DFT results

- amorphous InGaZnO4, O atom (bonded to 2 In and 1 Ga; 2.85 Å from the defect) at an O vacancy holding two H (charge +2; as one H on metal and a hydroxyl; the missing O was bonded to 1 In, 1 Ga and 1 Zn; nearest metals Ga at 1.8 Å, In at 2.4 Å, Zn at 2.5 Å, Zn at 3.0 Å and Ga at 3.6 Å): LAK on r2SCAN geometries (remark: such values missed their lab check; a learned potential made the glass) ¹⁷O C_Q 4.20 MHz